Q: What does r²SCAN+U give for the (111) surface of MoTeO6 [P21] (remark: may be polar)?
A: The surface energy is 0.81 J m⁻².

Q: What does DFT-r2SCAN give for the LaIr₂Ge₂ (103) surface [I4/mmm]?
A: The surface energy is 1.20 J m⁻².

Q: What does DFT-r2SCAN give for the Ba₂Pd₆Si (0001) surface [R3̄m]?
A: The surface energy is 0.95 J m⁻².

Q: What does DFT-r2SCAN give for the (10-11) surface of RhTe [P63/mmc]?
A: The surface energy is 0.42 J m⁻².

Task: estimate the DFT-r2SCAN result for the (11-1) surface of Hf2O2SeS [P21].
Answer: surface energy 0.85 J m⁻²

Task: estimate the DFT-r2SCAN result for the (100) surface of TaNi4Be [P4/nmm] (no spin).
Answer: surface energy 2.91 J m⁻²

Task: estimate the r²SCAN+rVV10 result for the Y₃Ge₄ (021) surface [Cmcm].
Answer: surface energy 1.22 J m⁻²

Task: estimate the DFT-r2SCAN result for the Hf₂Ti₁₉Al₃₉ (001) surface [Pmmm].
Answer: surface energy 1.70 J m⁻²